Calculated properties

HSE06-D3(BJ)//r2SCAN+rVV10 gives the reaction SiH(NMe2)3 → SiH(NMe2)2* + NMe2* (dissociative adsorption) on clean Si(100) with a buckled-dimer p(2×2) reconstruction (cell area 1.18 nm²) (remark: r2SCAN+rVV10 missed its lab check on barriers; other bonds change too) an energy barrier in the reverse direction of 1.29 eV.
rev-vdW-DF2 predicts that the loss of one O atom from adsorbed MoO2F2 to the Mo(110) surface, leaving MoOF2* and O*, at an aluminum precoverage of 14.3 atoms per nm² (supercell area of 1.12 nm²) (remark: this method missed its lab check on clean surfaces' barriers; an adsorbed state may be short-lived; it may split as it lands) has an activation barrier relative to the adsorbed reactant of 0.40 eV.
hybrid DFT (HSE06) predicts that an In dangling bond (backed by two As and two O) with added F near the interface of Al2O3 on In-terminated InAs(001) (1.0 Å into the InAs from interface 1, its upper cation-terminated (001) face against Al2O3) (remark: one site in one model; the site was built around H, so may be tight; a lower structure may be missing; the passivant also bonds to other atoms; not checked against measurements) has an energy of reaction for passivation, with the atomic chemical potential fixed by F2 molecules and EF at the centre of the InAs band gap (negative if energy is released) of -2.46 eV and a passivation energy ΔE_pass with HF as precursor and 1/2 H2 as by-product (negative = exothermic), EF at midgap of InAs of 0.45 eV.
DFT (r2SCAN) predicts that an ordered alloy with Mg on 1 of 16 Cu sites in Cu (Fm-3m) (neutral Cu15Mg cell of symmetry Im-3m) (remark: good to about 1 Å³) has a volume difference from the pure host crystal per magnesium atom of 5.5 Å^3.
r2SCAN+rVV10 gives the reaction Si-O + HBr → Si-Br + H-O of one molecule with one Si-O bond in Si36O75H6 model of amorphous SiO2 with a 1:6 OH-to-Si ratio (transition state for one 1.64 Å Si–O bond chosen for a low TS energy, attacked Si bonded to 4 O, leaving O bonded to 2 Si with a bond angle of 125°) (remark: the glass is a bond-switching model; the highest of 2 saddles; a higher saddle may lie on the way) a net Bader charge of the silicon atom under attack of 3.14 e, a QTAIM charge of the leaving O atom of -1.50 e, a QTAIM charge of the molecule's Br atom of -0.68 e and a Bader charge of the transferred hydrogen of 0.68 e.
RPBE//rev-vdW-DF2 gives NH2NH adsorbed at Rh(111) with 2.5 nm⁻² of pre-adsorbed Me-amd (1.57 nm² cell, Me-amd: N,N'-dimethylacetamidinate) (remark: the same calculation in rev-vdW-DF2 missed its lab check on clean surfaces) a formation energy relative to NH3(g) and H2(g) of 2.12 eV.
PBEsol on r2SCAN geometries predicts that Si_W in a-W39Si23N38 (mean across local environments, one per site) (remark: not checked against measurements; a learned potential made the glass; only 2 sites gave a value; sites were chosen for an easy hop of the host's atom) has an attractive interaction energy with a neighbouring W vacancy (negative if repulsive) of 0.03 eV and a difference in vacancy-mediated diffusion activation energy from W self-diffusion, taken as barrier difference less vacancy binding energy of -0.52 eV.
r2SCAN+rVV10//rev-vdW-DF2 gives Zr(N(CH3)2)3 adsorbed on Al-terminated D023-ZrAl3(110) (remark: the same calculation in rev-vdW-DF2 missed its lab check) a formation energy taking Zr(s), CH4(g), NH3(g) and H2(g) as the reference states of 2.32 eV.
DFT (r2SCAN) predicts that an O atom (bonded to 1 In and 3 Zn; 2.73 Å from the defect) (the lower in coupling of 2 such) at interstitial H (charge -1; as H on metal; nearest metals Zn at 1.6 Å, Zn at 1.9 Å, Zn at 2.1 Å, Zn at 3.0 Å and Zn at 3.1 Å) in amorphous In-Zn oxide (In:Zn = 1:5) (remark: such values missed their lab check; a learned potential made the glass; usually not the lowest form at this charge) has a C_Q(¹⁷O) of 2.08 MHz and a ηQ of 0.72.
DFT (r2SCAN) predicts that a Zn atom (bonded to 4 O; 3.04 Å from the defect) at an O vacancy with one H 2.2 Å away (charge -1; as H on metal; the missing O was bonded to 2 Ga and 2 Zn; the metals nearest to the vacant site are Ga at 1.4 Å, Ga at 1.6 Å, Zn at 2.1 Å, Zn at 2.6 Å and Zn at 2.7 Å) in amorphous Ga-Zn mixed oxide with a molar Ga-to-Zn ratio of 1:1 (remark: such values missed their lab check; a learned potential made the glass; metals trap two of the electrons) has a ⁶⁷Zn quadrupolar coupling constant C_Q of 15.0 MHz and a ηQ of 0.68.
harmonic transition-state theory on r2SCAN+rVV10//rev-vdW-DF2 predicts that the reaction Rh(CH2CHCH2)* → Rh* + CH2CHCH2* on Al/Rh-terminated RhAl(110) precovered with 3.0 I per nm² (supercell area of 1.01 nm²) (remark: the same calculation in rev-vdW-DF2 missed its lab check on clean surfaces' barriers; DFT didn't follow the whole path) has a log10 of the forward rate constant in s⁻¹ at 200 °C of -0.2, a log10 of the forward rate constant in s⁻¹ at 300 °C of 2.2, a log10 of the forward rate constant in s⁻¹ at 400 °C of 3.9 and a log10(k_rev/s⁻¹) at 300 °C, per site at unit coverages of 4.6.
r2SCAN+rVV10 gives the reaction Ga-O + H2O → Ga-OH + H-O of one molecule with one Ga-O bond in glassy InGaZnO4 (one typical bond, r(Ga–O) = 1.84 Å, CN(attacked Ga) = 4 O, CN(leaving O) = 2 Ga + 1 Zn, θ at O = 118°, 122° relative to the bond) (remark: a learned potential made the glass; other bonds change too; includes a lasting rearrangement of the glass) a zero-point energy correction to the pre-reaction complex energy (relative to the free gas and the empty glass) of 0.12 eV.